Simulation summary

Ba3Ni4Ge4 (space group Immm) by r²SCAN => Ge 4p orbital occupancy per atom 3.4, centre of gravity of the occupied Ge 4p states with respect to the Fermi energy -2.52 eV
monoclinic AgRb4Cs3F8 (space group C2/m) by r²SCAN => Cs 5p orbital occupancy per atom 5.9, normalized first moment of the occupied Cs 5p projected density of states about the VBM -6.63 eV, Rb 4p orbital occupancy per atom 6.0, normalized first moment of the occupied Rb 4p projected density of states about the VBM -9.03 eV, Ag 4d orbital occupancy per atom 10, normalized first moment of the occupied Ag 4d projected density of states about the VBM -1.15 eV
cubic BiHgBaRb (space group F-43m) by r2SCAN+rVV10 => convex hull distance ΔE_hull 9 meV per atom, cohesive energy of the solid 2.31 eV/atom, density ρ 6.93 g/cm^3, formation energy E_f calculated with spin–orbit coupling (SOC) -0.724 eV/atom
SrPtZn2 (space group Pnma) by r²SCAN => total DOS at the Fermi energy calculated with SOC 0.32 per eV per atom
trigonal InCu8Sc3 (space group P3m1) by r²SCAN => Im ε_inter at ħω = 0.5 eV 119, Im ε_inter at ħω = 0.75 eV 67, Im ε_inter at ħω = 1 eV 41, Im ε_inter at ħω = 1.25 eV 34, Im ε_inter at ħω = 1.5 eV 26, Im ε_inter at ħω = 2 eV 18
monoclinic ZnNi6Zr2 (space group C2/m) by r²SCAN => C46 9.1 GPa
orthorhombic Zn3AuMg2 (space group Fmmm) by r²SCAN => Au 5d orbital occupancy per atom 9.8, centre of gravity of the occupied Au 5d states with respect to the Fermi energy -5.19 eV, Zn 3d orbital occupancy per atom 10, centre of gravity of the occupied Zn 3d states with respect to the Fermi energy -7.73 eV
cubic Sn2Sc6C (space group Fm-3m) by r²SCAN => density of states at the Fermi level 0.89 per eV per atom
tetragonal CuIrRu (space group P4/nmm) by r²SCAN => average atomic basin volume of ruthenium from Bader analysis 13.2 Å3, average atomic basin volume of iridium from Bader analysis 15.4 Å3, average atomic basin volume of copper from Bader analysis 10.9 Å3
C10H16Cl2N4 (space group C2/c) by r2SCAN+rVV10 shifted to the HSE06 gap => b-axis refractive index at 589 nm 1.65, n(589 nm) at 10° from the a axis 1.67, n (λ = 589 nm, E nearly ⊥ ab) 1.78
Tl3IrF6 (space group Immm) by r²SCAN => a-axis electron effective mass 0.51 m0, m_e*[010] 0.54 m0, electron effective mass along c 0.65 m0
hexagonal Au2PdMg3Sc3 (space group P-62m) by r²SCAN => modulus of elasticity in shear 18.1 GPa, Young modulus 50.7 GPa, Poisson's ratio 0.40, density ρ 6.61 g/cm^3, bulk modulus 85.7 GPa, universal anisotropy factor A_U 3.8
rhombohedral Y2CSe (space group R3m) by r²SCAN => formation energy from the elements -1.34 eV/atom
α-BeCl2 (space group Ibam) by r2SCAN+rVV10 => average Be Bader charge 1.72 e, average Cl Bader charge -0.86 e
RbCeCl4 (space group Pnma) by r2SCAN+U => cell volume per atom 27.6 Å3/atom
monoclinic Ag3BrCl4 (space group Cc) by r2SCAN+rVV10 => nearest-neighbour bond length d(Ag–Cl) 2.47 Å, nearest-neighbour bond length d(Ag–Br) 2.61 Å
AgAlP2S6 (space group Fdd2) by r2SCAN shifted to the HSE06 gap => refractive index for 589 nm light polarised parallel to the a-axis 2.31, b-axis refractive index at 589 nm 2.41, RI at 589 nm (along c) 2.55
monoclinic ZrAg2BaF8 (space group P2/m) by r²SCAN => Ag 4d orbital occupancy per atom 9.9, normalized first moment of the occupied Ag 4d projected density of states about the VBM -0.94 eV, Ba 5p orbital occupancy per atom 5.9, normalized first moment of the occupied Ba 5p projected density of states about the VBM -10.77 eV, Zr 4d orbital occupancy per atom 1.5, normalized first moment of the occupied Zr 4d projected density of states about the VBM -5.50 eV
CaPd12B4 (space group Im-3) by r²SCAN => plasma frequency 2.85 eV, rms Fermi velocity ⟨v_F²⟩^(1/2) 3.79 ×10⁵ m/s, product of electrical resistivity ρ and carrier mean free path λ 25.0 ×10⁻¹⁶ Ω m²
V2MoSe6 (space group C2/m) by HSE06 => calculated VBM–CBM gap 0.09 eV
tetragonal Pd2NiMn (space group P4/mmm) by r²SCAN => modulus of elasticity in shear 73.2 GPa, Young modulus 191 GPa, Poisson's ratio 0.31, density ρ 9.88 g/cm^3, bulk modulus 167 GPa, universal anisotropy factor A_U 1.0
trigonal RuAgCs2Cl6 (space group P-3m1) by r2SCAN+rVV10 => hole effective density of states (Nv) at 300 K 1.6e+20 cm⁻³, separation of the two highest valence bands in the VBM spin channel 0.01 eV, splitting between the highest spin-up and highest spin-down valence states 0.32 eV
triclinic Nb2CoS6 (space group P-1) by r2SCAN+rVV10 => nearest-neighbour bond length d(Co–S) 2.19 Å, nearest-neighbour bond length d(Nb–S) 2.47 Å
orthorhombic Zn8Ag3Y3 (space group Immm) by r²SCAN => density of states at the Fermi level 0.49 per eV per atom